Relaxed structures from a DFT study of Si on B's site next to a vacancy of B in BAs (F-43m)

They can include metastable forms and reference structures, such as a clean host or a free molecule. Learned potentials proposed many of the starting structures, and made any amorphous part.

A periodic cell (As128B126Si), relaxed in r2SCAN:
255
Lattice="-9.5691 9.5691 9.5691 9.5691 -9.5691 9.5691 9.5691 9.5691 -9.5691" pbc="T T T"
B 4.786 4.792 -4.783
B 9.575 4.776 -4.777
B 7.18 7.177 -4.783
B 4.777 9.57 -4.777
As 3.594 3.598 -3.589
As 8.38 3.589 -3.584
As 13.151 3.595 -3.594
As 5.985 5.985 -3.587
As 10.768 5.984 -3.59
As 3.585 8.374 -3.584
As 8.378 8.374 -3.589
As 5.986 10.761 -3.589
As 3.593 13.147 -3.59
B 4.815 2.423 -2.39
B 9.573 2.393 -2.389
B 14.344 2.398 -2.397
B 7.195 4.8 -2.391
B 11.961 4.79 -2.392
B 4.789 7.182 -2.392
B 9.578 7.183 -2.391
B 2.389 9.569 -2.391
B 7.183 9.569 -2.392
B 4.791 11.955 -2.393
B 2.396 14.337 -2.395
As 8.378 1.196 -1.198
As 13.154 1.2 -1.198
As 6.004 3.61 -1.201
As 10.767 3.594 -1.194
As 3.592 5.989 -1.199
As 8.385 5.992 -1.194
As 5.987 8.376 -1.194
As 3.59 10.762 -1.197
As 3.623 15.508 -1.198
B 2.439 2.412 -0.062
B 7.182 2.398 -0.007
B 11.96 2.397 0.002
B 4.804 4.802 -0.009
B 9.574 4.792 0.005
B 2.394 7.181 -0.002
B 7.188 7.185 0.004
B -0.004 9.569 0.002
B 4.787 9.569 0
B 2.392 11.956 -0.002
B 4.804 14.327 0.001
B 2.411 16.707 -0.037
As 5.98 1.197 1.174
As 10.766 1.195 1.193
As 15.54 1.198 1.192
As 3.614 3.605 1.171
As 8.377 3.591 1.194
As 13.155 3.595 1.201
As 1.197 5.987 1.193
As 5.991 5.991 1.195
As 10.768 5.988 1.208
As -1.2 8.374 1.201
As 3.589 8.375 1.194
As 8.381 8.378 1.208
As 1.194 10.763 1.194
As 5.984 10.764 1.198
As 3.59 13.15 1.194
As 1.198 15.539 1.176
As 1.315 1.293 1.261
B 9.57 -2.386 2.386
B 2.432 -0.007 2.404
B 7.176 0.001 2.381
B 11.96 0 2.39
B 16.718 0.005 2.412
B 0.002 2.417 2.403
B 4.79 2.392 2.375
B 9.57 2.387 2.386
B 14.351 2.394 2.394
B -2.393 4.787 2.393
B 2.397 4.787 2.38
B 7.18 4.786 2.389
B 11.961 4.79 2.404
B 0.001 7.179 2.392
B 4.786 7.179 2.389
B 9.578 7.186 2.412
B -2.395 9.569 2.402
B 2.389 9.568 2.388
B 7.178 9.573 2.399
B 0 11.958 2.392
B 4.782 11.958 2.39
B 2.391 14.349 2.385
B 0.008 16.711 2.409
As 8.37 -3.575 3.578
As 13.153 -3.588 3.59
As 1.199 -1.195 3.582
As 5.978 -1.193 3.576
As 10.765 -1.194 3.586
As 15.533 -1.2 3.603
As -1.19 1.194 3.585
As 3.611 1.196 3.596
As 8.371 1.195 3.582
As 13.156 1.194 3.588
As -3.585 3.586 3.587
As 1.204 3.604 3.596
As 5.983 3.588 3.581
As 10.765 3.578 3.582
As -1.192 5.981 3.588
As 3.592 5.98 3.583
As 8.375 5.98 3.59
As -3.591 8.372 3.609
As 1.197 8.373 3.587
As 5.98 8.373 3.586
As -1.193 10.765 3.59
As 3.581 10.764 3.581
As -3.591 13.153 3.595
As 1.196 13.155 3.585
As -1.196 15.529 3.603
B 4.779 -4.777 4.777
B 9.563 -4.762 4.77
B 2.394 -2.391 4.779
B 7.171 -2.385 4.776
B 11.96 -2.388 4.784
B 0.005 -0.001 4.781
B 4.794 -0.001 4.788
B 9.566 0 4.781
B -2.387 2.39 4.782
B 2.397 2.39 4.782
B 7.173 2.386 4.78
B 11.961 2.387 4.783
B -4.778 4.78 4.79
B 0.004 4.789 4.79
B 4.783 4.78 4.78
B 9.564 4.761 4.771
B -2.387 7.172 4.789
B 2.391 7.174 4.781
B 7.171 7.174 4.784
B -4.791 9.568 4.825
B 0.002 9.568 4.785
B 4.77 9.567 4.771
B -2.383 11.963 4.786
B 2.391 11.961 4.782
As 8.341 -5.925 5.954
As 5.964 -3.569 5.975
As 10.762 -3.58 5.978
As 3.585 -1.191 5.979
As 8.368 -1.193 5.977
As 1.202 1.194 5.979
As 5.982 1.193 5.983
As 10.763 1.194 5.979
As -1.183 3.577 5.981
As 3.589 3.585 5.981
As 8.366 3.578 5.978
As 10.757 5.943 5.961
As -3.559 5.954 5.982
As 1.199 5.981 5.983
As 5.977 5.974 5.979
As -1.191 8.372 5.982
As 3.585 8.371 5.977
As 8.373 8.365 5.977
As -3.575 10.775 5.983
As 1.197 10.766 5.98
As 5.954 10.77 5.956
As -5.941 8.355 6.07
B 9.539 -7.099 7.109
B 7.138 9.563 7.138
B 7.154 -4.755 7.169
B 11.964 -4.774 7.171
B 4.774 -2.381 7.177
B 9.565 -2.386 7.175
B 2.392 0 7.178
B 7.175 -0.001 7.18
B 0.008 2.384 7.177
B 4.778 2.382 7.178
B 9.565 2.386 7.176
B -2.372 4.765 7.178
B 2.391 4.78 7.177
B 7.159 4.764 7.177
B -4.744 7.136 7.173
B 9.538 7.11 7.161
B 0.004 7.175 7.178
B 4.778 7.17 7.174
B -2.385 9.569 7.176
B 2.391 9.569 7.175
As -5.956 10.763 8.267
As 5.955 -5.952 8.368
As 10.756 -5.963 8.359
As 3.58 -3.577 8.376
As 8.364 -3.578 8.37
As 1.199 -1.192 8.378
As 5.975 -1.192 8.376
As 10.762 -1.194 8.374
As -1.188 1.191 8.377
As 3.584 1.192 8.378
As 8.369 1.192 8.376
As -3.572 3.572 8.373
As 1.199 3.582 8.377
As 5.968 3.573 8.375
As 10.764 3.578 8.37
As 8.354 5.949 8.368
As -1.188 5.973 8.374
As 3.584 5.974 8.374
As -3.572 8.362 8.37
As 1.197 8.373 8.372
As 5.968 8.371 8.369
B -4.789 9.576 9.525
B 7.142 -7.144 9.57
B 4.77 -4.768 9.575
B 9.568 -4.771 9.563
B 2.391 -2.385 9.578
B 7.171 -2.386 9.573
B 0.005 0 9.578
B 4.78 -0.001 9.578
B -2.382 2.383 9.572
B 2.388 2.384 9.577
B 7.169 2.384 9.574
B 0.005 4.78 9.572
B 4.767 4.764 9.572
B 9.562 4.77 9.566
B 7.137 7.134 9.559
B -2.381 7.172 9.567
B 2.391 7.175 9.567
B 0.003 9.57 9.566
B 4.777 9.569 9.566
As -5.98 8.373 10.725
As 8.374 -5.971 10.757
As 5.976 -3.582 10.772
As 3.585 -1.193 10.78
As 1.197 1.193 10.78
As 5.973 1.192 10.777
As -1.192 3.585 10.77
As 3.578 3.576 10.777
As 8.369 3.579 10.766
As -3.584 5.977 10.758
As 1.196 5.98 10.766
As 5.954 5.954 10.768
As 8.278 8.271 10.844
As -1.192 8.374 10.761
As 3.584 8.371 10.764
B -4.788 7.181 11.943
B 4.782 -2.387 11.978
B 2.393 0.001 11.984
B 0.002 2.393 11.975
B 4.774 2.382 11.981
B -2.391 4.787 11.958
B 2.387 4.786 11.965
B 7.173 4.775 11.963
B 4.777 7.174 11.961
As -5.984 5.985 13.144
As 3.593 -3.581 13.181
As 1.203 -1.182 13.196
As -1.193 1.2 13.174
As 3.576 1.192 13.194
As -3.596 3.594 13.15
As 1.194 3.593 13.17
B -2.402 2.404 14.347
B 2.396 -2.377 14.4
B 0.01 0.023 14.391
B 2.373 2.394 14.386
As 1.2 1.218 15.637
As 1.389 -1.317 17.66
As -1.301 1.312 17.82
Si 0.074 -0.062 19.032

A periodic cell (As128B126Si), relaxed in HSE06:
255
Lattice="-9.5425 9.5425 9.5425 9.5425 -9.5425 9.5425 9.5425 9.5425 -9.5425" pbc="T T T"
B 4.773 4.779 -4.77
B 9.549 4.763 -4.764
B 7.161 7.158 -4.77
B 4.764 9.544 -4.764
As 3.584 3.589 -3.58
As 8.357 3.579 -3.574
As 13.114 3.586 -3.584
As 5.969 5.968 -3.577
As 10.737 5.968 -3.58
As 3.575 8.351 -3.574
As 8.355 8.351 -3.58
As 5.969 10.731 -3.579
As 3.582 13.11 -3.58
B 4.805 2.419 -2.388
B 9.547 2.387 -2.383
B 14.303 2.392 -2.39
B 7.175 4.787 -2.385
B 11.927 4.778 -2.385
B 4.775 7.163 -2.385
B 9.551 7.164 -2.384
B 7.163 9.542 -2.385
B 4.777 11.921 -2.386
B 2.389 14.297 -2.388
As 8.356 1.194 -1.194
As 13.116 1.198 -1.194
As 5.987 3.6 -1.198
As 10.737 3.584 -1.19
As 3.581 5.972 -1.196
As 8.361 5.975 -1.19
As 5.97 8.352 -1.191
As 3.58 10.732 -1.194
As 3.613 15.462 -1.192
B 2.43 2.399 -0.07
B 7.163 2.391 -0.007
B 11.927 2.391 0.003
B 16.664 2.419 0.001
B 4.79 4.789 -0.011
B 9.547 4.779 0.006
B 2.386 7.161 -0.003
B 7.168 7.165 0.004
B 4.774 9.542 0
B 2.385 11.922 -0.002
B 4.791 14.285 0.002
B 2.405 16.66 -0.038
As 5.963 1.193 1.169
As 10.736 1.192 1.189
As 15.496 1.195 1.188
As 3.604 3.59 1.162
As 8.353 3.581 1.191
As 13.118 3.587 1.2
As 1.193 5.97 1.189
As 5.973 5.973 1.191
As 10.737 5.973 1.206
As -1.199 8.351 1.199
As 3.579 8.351 1.19
As 8.357 8.355 1.205
As 1.19 10.733 1.19
As 5.967 10.734 1.195
As 3.58 13.112 1.191
As 1.194 15.496 1.171
As 1.314 1.29 1.256
B 9.544 -2.379 2.38
B 2.425 -0.008 2.396
B 7.155 0.001 2.373
B 11.927 0 2.384
B 16.673 0.006 2.403
B 0.002 2.41 2.394
B 4.776 2.384 2.367
B 9.543 2.381 2.379
B 14.311 2.388 2.387
B -2.387 4.774 2.387
B 2.39 4.771 2.37
B 7.159 4.773 2.382
B 11.927 4.779 2.4
B 0 7.158 2.386
B 4.772 7.159 2.382
B 9.551 7.167 2.407
B -2.391 9.543 2.398
B 2.382 9.541 2.381
B 7.158 9.547 2.393
B 0 11.924 2.384
B 4.768 11.925 2.384
B 2.384 14.31 2.378
B 0.008 16.664 2.402
As 8.347 -3.565 3.568
As 13.117 -3.578 3.58
As 1.196 -1.192 3.57
As 5.961 -1.189 3.565
As 10.735 -1.191 3.577
As 15.491 -1.196 3.591
As -1.186 1.19 3.573
As 3.601 1.193 3.585
As 8.347 1.192 3.571
As 13.119 1.191 3.578
As -3.576 3.577 3.578
As 1.2 3.593 3.584
As 5.965 3.577 3.57
As 10.734 3.568 3.572
As -1.19 5.965 3.578
As 3.581 5.962 3.571
As 8.35 5.963 3.58
As -3.585 8.35 3.604
As 1.193 8.349 3.577
As 5.962 8.35 3.576
As -1.19 10.735 3.58
As 3.57 10.734 3.571
As -3.581 13.117 3.585
As 1.193 13.119 3.575
As 5.956 13.126 3.571
As -1.193 15.486 3.593
B 4.765 -4.763 4.764
B 9.535 -4.747 4.757
B 2.387 -2.384 4.765
B 7.15 -2.378 4.763
B 11.927 -2.381 4.771
B 0.005 -0.001 4.767
B 4.78 -0.001 4.774
B 9.539 0 4.768
B -2.381 2.383 4.768
B 2.39 2.383 4.767
B 7.152 2.379 4.766
B 11.927 2.381 4.77
B 9.536 4.747 4.756
B -4.766 4.767 4.778
B 0.003 4.776 4.776
B 4.769 4.766 4.765
B -2.381 7.153 4.777
B 2.384 7.153 4.767
B 7.15 7.154 4.77
B -4.78 9.548 4.817
B 0.003 9.542 4.771
B 4.756 9.54 4.757
B -2.375 11.931 4.771
B 2.384 11.928 4.768
As 8.316 -5.907 5.936
As 10.724 5.925 5.945
As 5.936 10.741 5.939
As 5.946 -3.558 5.958
As 10.732 -3.57 5.961
As 3.574 -1.187 5.962
As 8.344 -1.19 5.961
As 1.198 1.191 5.962
As 5.965 1.189 5.967
As 10.732 1.19 5.962
As -1.18 3.568 5.963
As 3.579 3.575 5.963
As 8.342 3.568 5.961
As -3.55 5.939 5.966
As 1.195 5.964 5.966
As 5.96 5.957 5.962
As -1.187 8.349 5.965
As 3.575 8.347 5.96
As 8.348 8.343 5.96
As -3.562 10.748 5.966
As 1.193 10.737 5.963
As -5.923 8.335 6.068
B 9.508 -7.075 7.091
B 7.132 -4.741 7.149
B 9.506 7.088 7.137
B 7.116 9.537 7.118
B 11.93 -4.76 7.151
B 4.76 -2.374 7.157
B 9.538 -2.38 7.155
B 2.385 0 7.158
B 7.154 -0.001 7.16
B 11.924 0 7.159
B 0.008 2.378 7.157
B 4.764 2.376 7.158
B 9.537 2.379 7.156
B -2.366 4.752 7.159
B 2.384 4.766 7.157
B 7.138 4.75 7.156
B -4.728 7.114 7.163
B 4.764 7.15 7.153
B 0.004 7.155 7.158
B -2.378 9.542 7.156
B 2.384 9.542 7.155
As -5.934 10.724 8.229
As 5.937 -5.934 8.345
As 10.724 -5.947 8.333
As 8.34 -3.568 8.347
As 10.733 3.568 8.347
As 8.329 5.932 8.346
As -3.559 8.337 8.349
As 1.194 8.349 8.349
As 5.951 8.348 8.346
As 3.569 -3.566 8.353
As 1.195 -1.188 8.355
As 5.957 -1.189 8.354
As 10.731 -1.191 8.351
As -1.184 1.187 8.354
As 3.574 1.188 8.355
As 8.345 1.189 8.353
As -3.562 3.561 8.35
As 1.195 3.572 8.353
As 5.951 3.563 8.352
As -1.184 5.956 8.351
As 3.574 5.957 8.351
B 4.756 -4.753 9.549
B 9.541 -4.759 9.537
B 7.15 -2.38 9.547
B 9.537 0 9.545
B -2.376 2.376 9.546
B 7.148 2.378 9.548
B 0.005 4.766 9.545
B 4.753 4.75 9.545
B 9.535 4.757 9.539
B 7.116 7.114 9.532
B -2.373 7.151 9.543
B 2.384 7.155 9.541
B -4.774 9.546 9.497
B 0.003 9.543 9.539
B 4.763 9.542 9.54
B 2.383 -2.378 9.552
B 0.005 0 9.551
B 4.766 -0.001 9.552
B 2.381 2.377 9.551
As 8.35 -5.954 10.727
As 5.958 -3.571 10.744
As 5.956 1.189 10.749
As -1.189 3.575 10.741
As 3.567 3.566 10.748
As 8.345 3.57 10.736
As 5.937 5.937 10.738
As -3.574 5.96 10.729
As 1.193 5.964 10.736
As -5.963 8.35 10.693
As 3.574 8.348 10.734
As -1.188 8.351 10.731
As 3.574 -1.188 10.752
As 1.192 1.19 10.751
As 8.255 8.246 10.811
B 4.767 -2.379 11.947
B 0.001 2.387 11.942
B 4.761 2.376 11.948
B -2.385 4.773 11.925
B 2.38 4.772 11.932
B 7.153 4.762 11.93
B -4.775 7.161 11.909
B 4.763 7.155 11.928
B 2.385 0.002 11.952
As 3.581 -3.567 13.149
As -1.191 1.197 13.138
As 1.19 3.582 13.134
As -5.968 5.969 13.107
As 1.198 -1.177 13.161
As 3.564 1.191 13.16
B -2.397 2.398 14.307
B 2.365 2.389 14.347
B 2.384 -2.365 14.367
B 0.008 0.024 14.352
As 1.195 1.213 15.601
As 1.393 -1.321 17.596
As -1.301 1.312 17.767
Si 0.077 -0.061 18.971

A periodic cell (As128B126Si, net moment 2 μB), relaxed in HSE06:
255
Lattice="-9.5425 9.5425 9.5425 9.5425 -9.5425 9.5425 9.5425 9.5425 -9.5425" pbc="T T T"
B 7.133 9.547 -7.134
As 5.949 8.347 -5.949
B 4.773 4.783 -4.773
B 9.544 4.756 -4.758
B 7.159 7.157 -4.767
B 4.763 9.544 -4.764
B 4.771 14.308 -4.771
As 3.584 3.595 -3.584
As 8.348 3.573 -3.571
As 13.118 3.58 -3.581
As 5.966 5.969 -3.576
As 10.736 5.963 -3.577
As 3.574 8.352 -3.575
As 8.353 8.35 -3.577
As 5.967 10.732 -3.578
As 3.581 13.11 -3.581
B 4.776 2.412 -2.381
B 9.54 2.382 -2.382
B 2.39 4.785 -2.39
B 7.165 4.782 -2.383
B 11.927 4.772 -2.385
B 4.773 7.163 -2.385
B 9.548 7.16 -2.385
B 2.383 9.543 -2.383
B 7.161 9.543 -2.385
B 4.775 11.922 -2.386
B 2.388 14.297 -2.388
As 8.345 1.192 -1.194
As 1.193 3.602 -1.193
As 5.972 3.595 -1.195
As 10.734 3.578 -1.193
As 3.581 5.974 -1.193
As 8.356 5.971 -1.192
As 1.19 8.352 -1.191
As 5.968 8.353 -1.191
As 3.58 10.733 -1.191
As 1.192 13.111 -1.193
As 5.975 13.107 -1.192
As 3.601 15.465 -1.185
B 2.435 2.439 -0.015
B 7.152 2.389 -0.005
B 11.927 2.384 -0.003
B 0.001 4.788 -0.001
B 4.787 4.793 -0.002
B 9.543 4.773 0
B 2.387 7.163 0.001
B 7.165 7.165 0.002
B -0.003 9.542 0.002
B 4.775 9.543 0.002
B 2.386 11.922 0.002
B -0.004 14.297 0.003
B 4.788 14.287 0.003
B 2.395 16.638 0.006
As 5.951 1.195 1.176
As 10.733 1.19 1.186
As 15.504 1.192 1.187
As -1.189 3.589 1.188
As 3.603 3.615 1.195
As 8.348 3.578 1.19
As 13.12 3.576 1.189
As 1.194 5.974 1.196
As 5.974 5.976 1.194
As 10.735 5.964 1.195
As -1.196 8.351 1.196
As 3.581 8.352 1.195
As 8.356 8.353 1.197
As 1.19 10.732 1.194
As 5.97 10.734 1.197
As -1.196 13.111 1.196
As 3.58 13.111 1.196
As 1.194 15.48 1.197
As 1.312 1.299 1.277
As -1.281 17.787 1.281
B 9.54 -2.378 2.377
B 2.423 -0.006 2.41
B 7.15 0.002 2.376
B 11.927 0 2.381
B 0 2.414 2.407
B 4.775 2.391 2.381
B 9.54 2.378 2.377
B 14.314 2.385 2.383
B -2.387 4.774 2.386
B 2.391 4.787 2.39
B 7.159 4.774 2.384
B 11.926 4.763 2.381
B -0.002 7.161 2.389
B 4.776 7.162 2.387
B 9.547 7.159 2.391
B -2.39 9.543 2.389
B 2.382 9.542 2.384
B 7.166 9.545 2.392
B -0.002 11.922 2.39
B 4.773 11.923 2.387
B -2.389 14.305 2.388
B 2.384 14.298 2.394
B 0.008 16.659 2.416
As 8.348 -3.567 3.568
As 13.118 -3.574 3.576
As 1.195 -1.194 3.581
As 5.962 -1.191 3.572
As 10.733 -1.19 3.574
As -1.188 1.192 3.581
As 3.601 1.195 3.595
As 8.345 1.191 3.572
As 13.12 1.19 3.575
As -3.577 3.576 3.576
As 1.198 3.6 3.594
As 5.968 3.58 3.577
As 10.734 3.564 3.567
As -1.195 5.968 3.58
As 3.583 5.973 3.584
As 8.353 5.962 3.578
As 13.121 5.953 3.575
As -3.586 8.35 3.585
As 1.191 8.352 3.581
As 5.97 8.351 3.58
As -1.197 10.733 3.582
As 3.573 10.733 3.575
As -3.583 13.118 3.582
As 1.192 13.11 3.585
As -1.195 15.483 3.6
As 3.577 15.505 3.573
B 4.771 -4.77 4.769
B 9.544 -4.75 4.755
B 2.388 -2.388 4.771
B 7.155 -2.38 4.766
B 11.927 -2.379 4.769
B 0.004 0 4.773
B 4.782 -0.002 4.78
B 9.54 0 4.767
B -2.384 2.385 4.771
B 2.389 2.388 4.774
B 7.155 2.381 4.769
B 11.928 2.38 4.767
B 9.539 4.745 4.755
B -0.001 4.782 4.781
B 4.773 4.773 4.771
B 11.923 7.139 4.771
B -2.391 7.157 4.775
B 2.385 7.161 4.775
B 7.165 7.158 4.774
B -4.785 9.547 4.784
B -0.003 9.542 4.774
B 4.762 9.541 4.76
B -2.389 11.926 4.776
B 2.384 11.922 4.775
As 8.347 -5.928 5.939
As 10.727 5.923 5.941
As 5.947 10.738 5.941
As 5.958 -3.569 5.959
As 10.735 -3.569 5.961
As 3.578 -1.191 5.964
As 8.347 -1.19 5.961
As 1.196 1.194 5.965
As 5.967 1.19 5.969
As 10.733 1.19 5.962
As -1.189 3.576 5.965
As 3.581 3.58 5.967
As 8.346 3.568 5.962
As -3.575 5.953 5.963
As 1.192 5.97 5.969
As 5.969 5.962 5.965
As -5.957 8.311 5.956
As 8.371 8.344 5.967
As -1.198 8.351 5.966
As 3.578 8.351 5.964
As -3.587 10.742 5.971
As 1.191 10.733 5.967
B 9.557 -7.103 7.107
B 9.536 7.095 7.147
B 7.132 9.536 7.119
B 7.152 -4.755 7.151
B 4.767 -2.382 7.157
B 9.541 -2.38 7.155
B 2.386 0 7.158
B 7.158 -0.001 7.16
B 0.003 2.384 7.158
B 4.767 2.379 7.158
B 9.54 2.379 7.156
B -2.382 4.763 7.159
B 2.384 4.772 7.157
B 7.148 4.755 7.158
B -4.771 7.139 7.162
B -0.003 7.159 7.158
B 4.771 7.154 7.154
B -2.393 9.543 7.156
B 2.384 9.542 7.156
B 4.768 11.93 7.153
As -8.108 8.212 8.108
As 5.948 -5.942 8.344
As 3.573 -3.572 8.35
As 8.346 -3.568 8.348
As 8.345 5.937 8.348
As -1.195 5.964 8.349
As 3.577 5.963 8.349
As 5.961 8.349 8.347
As -3.59 8.351 8.345
As 1.19 8.352 8.348
As 3.577 10.736 8.346
As -5.99 10.765 8.292
As 1.194 -1.191 8.352
As 5.961 -1.19 8.351
As -1.187 1.19 8.351
As 3.575 1.191 8.351
As 8.348 1.19 8.352
As 1.193 3.578 8.351
As 5.957 3.568 8.35
Si -9.45 9.471 9.449
B 7.135 -7.129 9.542
B 4.761 -4.761 9.543
B 2.384 -2.383 9.545
B 7.153 -2.381 9.544
B 0.004 0 9.545
B 4.768 -0.001 9.545
B -2.377 2.378 9.545
B 2.381 2.382 9.544
B 7.152 2.379 9.544
B -0.001 4.773 9.542
B 4.758 4.756 9.54
B 7.126 7.116 9.534
B -2.391 7.159 9.538
B 2.384 7.16 9.537
B -0.003 9.543 9.538
B 4.769 9.542 9.538
B -4.799 9.554 9.51
As 5.961 -3.575 10.737
As 3.576 -1.192 10.74
As 1.193 1.192 10.74
As 5.96 1.191 10.739
As -1.19 3.578 10.736
As 3.57 3.573 10.737
As 5.942 5.94 10.737
As -3.578 5.961 10.731
As 1.191 5.971 10.729
As -5.967 8.344 10.713
As -1.198 8.353 10.729
As 3.577 8.35 10.731
B 4.767 -2.385 11.933
B 2.386 0.001 11.935
B 0.005 2.389 11.933
B 4.766 2.383 11.931
B -2.384 4.773 11.925
B 2.383 4.782 11.919
B -4.775 7.158 11.92
B 4.766 7.157 11.926
As 1.197 -1.191 13.132
As -1.177 1.195 13.134
As 3.571 1.199 13.129
As -3.578 3.58 13.117
As 1.195 3.595 13.113
B 0.032 0.011 14.341
B -2.381 2.391 14.31
B 2.38 2.412 14.308
As 1.25 1.223 15.532
As -1.277 1.299 17.772
